At the r²SCAN+rVV10 level, Se-Ge-Te-Sb glass (30 at.% Ge, 18 at.% Te and 15 at.% Sb, balance Se) (remark: a learned potential made the glass; its conductivities tend to be high) shows a κ_min (Cahill-Pohl, 300 K) of 0.29 W/mK, a high-temperature minimum thermal conductivity (Cahill model) of 0.29 W/mK, a v_L of 2.42 km/s and a transverse speed of sound of 1.33 km/s.
According to r²SCAN+rVV10, amorphous Ge89Ti11 oxide (remark: a learned potential made the glass) has a κ_min (Cahill-Pohl, 300 K) of 0.70 W/mK, a high-temperature minimum thermal conductivity (Cahill model) of 0.75 W/mK, a v_L of 3.86 km/s and a transverse speed of sound of 2.26 km/s.
According to r²SCAN+rVV10, zirconium hafnium magnesium oxide glass (Zr0.45Hf0.36Mg0.19O1.81) (remark: a learned potential made the glass) has a κ_min (Cahill-Pohl, 300 K) of 1.0 W/mK, a high-temperature minimum thermal conductivity (Cahill model) of 1.2 W/mK, a v_L of 5.51 km/s and a transverse speed of sound of 2.86 km/s.
According to r²SCAN+rVV10, Si27.2Ca16O29.5N27.3 glass (remark: a learned potential made the glass) has a κ_min (Cahill-Pohl, 300 K) of 1.2 W/mK, a high-temperature minimum thermal conductivity (Cahill model) of 1.5 W/mK, a v_L of 7.10 km/s and a transverse speed of sound of 3.93 km/s.